| formula | method | remark | reaction energy at infinite separation of the adsorbed species [eV] |
|---|---|---|---|
| IrO(CH<sub>2</sub>CHCHCH<sub>2</sub>)* → IrO* + CH<sub>2</sub>CHCHCH<sub>2</sub>* on Ir(111) | optB88-vdW//rev-vdW-DF2 | this method puts whole depositions too far uphill | -0.54 |
| elementary step H* + Ta(CH<sub>3</sub>CH(CH<sub>2</sub>)CH<sub>3</sub>)I4* → CH<sub>3</sub>CH(CH<sub>3</sub>)CH<sub>3</sub>* + TaI<sub>4</sub>* on Al<sub>3</sub>Ta(110) (Al termination) | r2SCAN+rVV10//rev-vdW-DF2 | this method puts whole depositions too far uphill | -1.77 |